Calculated properties

formula & space group & theory & volume [A^3/atom] \\
\hline
monoclinic Ag$_{2}$RbFrTe$_{2}$ & C2/m & HSE06 hybrid DFT & 37.3 \\
tetragonal Sn$_{2}$Ti & I4/mcm & r2SCAN+D3(BJ)+SOC & 22.2 \\